crystal; space group; functional; remark; result
MgZnO₂ (magnesium zinc oxide); Pna2₁, orthorhombic; DFT (r2SCAN); signs depend on the cell's orientation; "ions' part of the Pockels coefficient (r33) -1.35 pm/V; ions' part of the Pockels coefficient (r23) 0.73 pm/V; ions' part of the Pockels coefficient (r13) 0.62 pm/V; ions' part of the Pockels coefficient (r42) 0.47 pm/V; ions' part of the Pockels coefficient (r51) 0.46 pm/V"
CaSr₂BaSb₂O; I4mm, tetragonal; r²SCAN and r²SCAN+rVV10; signs depend on the cell's orientation; "ions' part of the Pockels coefficient (r33) 1.98 pm/V; ions' part of the Pockels coefficient (r13) -1.72 pm/V; ions' part of the Pockels coefficient (r51) -1.54 pm/V"
RbLiCrO₄ (rubidium lithium chromium oxide); P31c, trigonal; DFT (r2SCAN); signs depend on the cell's orientation; "ions' part of the Pockels coefficient (r33) -1.15 pm/V; ions' part of the Pockels coefficient (r51) 0.31 pm/V; ions' part of the Pockels coefficient (r11) -0.06 pm/V; ions' part of the Pockels coefficient (r13) 0.06 pm/V"
LaZrF₇ (lanthanum zirconium fluoride); P2₁, monoclinic; DFT (r2SCAN); signs depend on the cell's orientation; "ions' part of the Pockels coefficient (r22) -0.58 pm/V; ions' part of the Pockels coefficient (r32) -0.30 pm/V; ions' part of the Pockels coefficient (r52) -0.18 pm/V; ions' part of the Pockels coefficient (r43) -0.19 pm/V; ions' part of the Pockels coefficient (r61) -0.10 pm/V; ions' part of the Pockels coefficient (r63) 0.01 pm/V"
BaMg₂Al₂N₄ (barium magnesium aluminum nitride); Cm, monoclinic; DFT (r2SCAN); signs depend on the cell's orientation; "ions' part of the Pockels coefficient (r62) -1.23 pm/V; ions' part of the Pockels coefficient (r21) -0.70 pm/V; ions' part of the Pockels coefficient (r33) 0.86 pm/V; ions' part of the Pockels coefficient (r31) 0.46 pm/V; ions' part of the Pockels coefficient (r53) 0.30 pm/V; ions' part of the Pockels coefficient (r11) 0.01 pm/V"
Be₂K₂Si₆O₁₅; Cmc2₁, orthorhombic; DFT (r2SCAN); signs depend on the cell's orientation; "ions' part of the Pockels coefficient (r23) -0.11 pm/V; ions' part of the Pockels coefficient (r51) 0.06 pm/V; ions' part of the Pockels coefficient (r13) 0.05 pm/V; ions' part of the Pockels coefficient (r42) 0.15 pm/V; ions' part of the Pockels coefficient (r33) 0.04 pm/V"
zirconium pentatelluride; Cm, monoclinic; r²SCAN and r²SCAN+rVV10; signs depend on the cell's orientation; "ions' part of the Pockels coefficient (r42) 15.7 pm/V; ions' part of the Pockels coefficient (r11) -3.03 pm/V; ions' part of the Pockels coefficient (r51) -5.00 pm/V; ions' part of the Pockels coefficient (r62) -5.63 pm/V; ions' part of the Pockels coefficient (r21) -4.92 pm/V; ions' part of the Pockels coefficient (r53) -1.28 pm/V"
CdZnS₂ (cadmium zinc sulfide); Pmn2₁, orthorhombic; DFT (r2SCAN); signs depend on the cell's orientation; "ions' part of the Pockels coefficient (r33) 0.73 pm/V; ions' part of the Pockels coefficient (r13) -0.57 pm/V; ions' part of the Pockels coefficient (r23) -0.54 pm/V; ions' part of the Pockels coefficient (r51) -0.48 pm/V; ions' part of the Pockels coefficient (r42) -0.39 pm/V"
Ba₂Se₃S; P1, triclinic; r²SCAN and r²SCAN+rVV10; signs depend on the cell's orientation; "ions' part of the Pockels coefficient (r22) 0.67 pm/V; ions' part of the Pockels coefficient (r31) -0.41 pm/V; ions' part of the Pockels coefficient (r11) -0.54 pm/V; ions' part of the Pockels coefficient (r12) 0.43 pm/V; ions' part of the Pockels coefficient (r13) 0.34 pm/V; ions' part of the Pockels coefficient (r63) -0.42 pm/V"
Mg₃In₂Se₆ (magnesium indium selenide); R3, rhombohedral; r²SCAN and r²SCAN+rVV10; signs depend on the cell's orientation; "ions' part of the Pockels coefficient (r33) -0.17 pm/V; ions' part of the Pockels coefficient (r11) -0.15 pm/V; ions' part of the Pockels coefficient (r13) 0.92 pm/V; ions' part of the Pockels coefficient (r51) 0.08 pm/V; ions' part of the Pockels coefficient (r22) -0.12 pm/V; ions' part of the Pockels coefficient (r41) 0.10 pm/V"
CaBi₂HfO₆ (calcium bismuth hafnium oxide); R3, rhombohedral; DFT (r2SCAN); signs depend on the cell's orientation; "ions' part of the Pockels coefficient (r33) -11.6 pm/V; ions' part of the Pockels coefficient (r13) -10.8 pm/V; ions' part of the Pockels coefficient (r51) -9.48 pm/V; ions' part of the Pockels coefficient (r22) -6.78 pm/V; ions' part of the Pockels coefficient (r41) -4.06 pm/V; ions' part of the Pockels coefficient (r11) -3.36 pm/V"
Cu₂GaAlTe₄ (copper gallium aluminum telluride); I4̄, tetragonal; r²SCAN and r²SCAN+rVV10; signs depend on the cell's orientation; "ions' part of the Pockels coefficient (r41) -0.30 pm/V; ions' part of the Pockels coefficient (r63) -0.25 pm/V; ions' part of the Pockels coefficient (r51) -0.10 pm/V; ions' part of the Pockels coefficient (r13) -0.06 pm/V"
half-Heusler titanium nickel tin; F4̄3m, cubic; DFT (r2SCAN); signs depend on the cell's orientation; ions' part of the Pockels coefficient (r41) -0.73 pm/V
sodium tetrathiostannate; P4̄2₁c, tetragonal; DFT (r2SCAN); signs depend on the cell's orientation; "ions' part of the Pockels coefficient (r41) 0.08 pm/V; ions' part of the Pockels coefficient (r63) 0.28 pm/V"
FeTa₂S₆ (iron tantalum sulfide); Cm, monoclinic; r²SCAN and r²SCAN+rVV10; signs depend on the cell's orientation; "ions' part of the Pockels coefficient (r21) -0.36 pm/V; ions' part of the Pockels coefficient (r62) -0.36 pm/V; ions' part of the Pockels coefficient (r11) 0.33 pm/V; ions' part of the Pockels coefficient (r31) 0.09 pm/V; ions' part of the Pockels coefficient (r33) -0.05 pm/V; ions' part of the Pockels coefficient (r53) 0.01 pm/V"
zinc diarsenide; I4₁22, tetragonal; DFT (r2SCAN); signs depend on the cell's orientation; ions' part of the Pockels coefficient (r41) -0.21 pm/V
Sr₄SnS₅ (strontium tin sulfide); I4, tetragonal; r²SCAN and r²SCAN+rVV10; signs depend on the cell's orientation; "ions' part of the Pockels coefficient (r33) -9.68 pm/V; ions' part of the Pockels coefficient (r51) -1.67 pm/V; ions' part of the Pockels coefficient (r13) -0.43 pm/V; ions' part of the Pockels coefficient (r41) 0.43 pm/V"
rubidium bromate; R3m, rhombohedral; DFT (r2SCAN); signs depend on the cell's orientation; "ions' part of the Pockels coefficient (r33) -1.33 pm/V; ions' part of the Pockels coefficient (r51) 0.01 pm/V; ions' part of the Pockels coefficient (r13) 0.20 pm/V; ions' part of the Pockels coefficient (r22) -0.03 pm/V"
AlZn₂O₂N; Cmc2₁, orthorhombic; DFT (r2SCAN); signs depend on the cell's orientation; "ions' part of the Pockels coefficient (r33) -0.32 pm/V; ions' part of the Pockels coefficient (r13) 0.82 pm/V; ions' part of the Pockels coefficient (r51) 0.36 pm/V; ions' part of the Pockels coefficient (r23) 0.52 pm/V; ions' part of the Pockels coefficient (r42) 0.28 pm/V"
MgZnTe₂ (magnesium zinc telluride); R3m, rhombohedral; r²SCAN and r²SCAN+rVV10; signs depend on the cell's orientation; "ions' part of the Pockels coefficient (r33) -0.06 pm/V; ions' part of the Pockels coefficient (r22) -0.03 pm/V; ions' part of the Pockels coefficient (r13) 0.18 pm/V; ions' part of the Pockels coefficient (r51) -0.09 pm/V"
GaAlS₃ (gallium aluminum sulfide); Cc, monoclinic; DFT (r2SCAN); signs depend on the cell's orientation; "ions' part of the Pockels coefficient (r33) -0.82 pm/V; ions' part of the Pockels coefficient (r13) 0.53 pm/V; ions' part of the Pockels coefficient (r42) 0.45 pm/V; ions' part of the Pockels coefficient (r23) 0.32 pm/V; ions' part of the Pockels coefficient (r51) 0.08 pm/V; ions' part of the Pockels coefficient (r11) -0.28 pm/V"
SmRb₃P₂S₈; P2₁, monoclinic; r²SCAN and r²SCAN+rVV10; signs depend on the cell's orientation; "ions' part of the Pockels coefficient (r32) -0.43 pm/V; ions' part of the Pockels coefficient (r22) 0.15 pm/V; ions' part of the Pockels coefficient (r52) 0.04 pm/V; ions' part of the Pockels coefficient (r63) -0.04 pm/V; ions' part of the Pockels coefficient (r12) -0.05 pm/V; ions' part of the Pockels coefficient (r61) -0.05 pm/V"
Ag3VTe4; P-43m; r²SCAN and r²SCAN+rVV10; signs depend on the cell's orientation; ions' part of the Pockels coefficient (r41) -0.44 pm/V
Li₇TaO₆ (lithium tantalum oxide); R3, rhombohedral; DFT (r2SCAN); signs depend on the cell's orientation; "ions' part of the Pockels coefficient (r22) 0.43 pm/V; ions' part of the Pockels coefficient (r33) 0.51 pm/V; ions' part of the Pockels coefficient (r51) 0.33 pm/V; ions' part of the Pockels coefficient (r11) 0.16 pm/V; ions' part of the Pockels coefficient (r41) -0.18 pm/V; ions' part of the Pockels coefficient (r13) -0.09 pm/V"
MgCdSe₂ (magnesium cadmium selenide); I4̄2d, tetragonal; r²SCAN and r²SCAN+rVV10; signs depend on the cell's orientation; "ions' part of the Pockels coefficient (r63) -0.62 pm/V; ions' part of the Pockels coefficient (r41) -0.30 pm/V"
Y₄AgBiS₈ (yttrium silver bismuth sulfide); R3m, rhombohedral; r²SCAN and r²SCAN+rVV10; signs depend on the cell's orientation; "ions' part of the Pockels coefficient (r33) 4.09 pm/V; ions' part of the Pockels coefficient (r13) 0.59 pm/V; ions' part of the Pockels coefficient (r51) 0.26 pm/V; ions' part of the Pockels coefficient (r22) 1.29 pm/V"
SiO2; I-42d; DFT (r2SCAN); signs depend on the cell's orientation; "ions' part of the Pockels coefficient (r41) -0.16 pm/V; ions' part of the Pockels coefficient (r63) -0.10 pm/V"
ZnTeO₄; Pnc2, orthorhombic; DFT (r2SCAN); signs depend on the cell's orientation; "ions' part of the Pockels coefficient (r51) -0.30 pm/V; ions' part of the Pockels coefficient (r42) -0.27 pm/V; ions' part of the Pockels coefficient (r13) 0.01 pm/V; ions' part of the Pockels coefficient (r23) 0.24 pm/V; ions' part of the Pockels coefficient (r33) -0.51 pm/V"
La₄O₄Se₂S; Amm2, orthorhombic; DFT (r2SCAN); signs depend on the cell's orientation; "ions' part of the Pockels coefficient (r13) 7.34 pm/V; ions' part of the Pockels coefficient (r51) 5.86 pm/V; ions' part of the Pockels coefficient (r33) 0.85 pm/V; ions' part of the Pockels coefficient (r42) -0.28 pm/V; ions' part of the Pockels coefficient (r23) -0.14 pm/V"
potassium thioantimonate; I4̄3m, cubic; r²SCAN and r²SCAN+rVV10; signs depend on the cell's orientation; ions' part of the Pockels coefficient (r41) 0.85 pm/V
MgSnP₂ (magnesium tin phosphide); I4̄2d, tetragonal; DFT (r2SCAN); signs depend on the cell's orientation; "ions' part of the Pockels coefficient (r63) 0.65 pm/V; ions' part of the Pockels coefficient (r41) 0.54 pm/V"
MgInGaTe₄ (magnesium indium gallium telluride); I4̄, tetragonal; r²SCAN and r²SCAN+rVV10; signs depend on the cell's orientation; "ions' part of the Pockels coefficient (r63) -0.62 pm/V; ions' part of the Pockels coefficient (r41) -0.22 pm/V; ions' part of the Pockels coefficient (r51) 0.14 pm/V; ions' part of the Pockels coefficient (r13) 0.06 pm/V"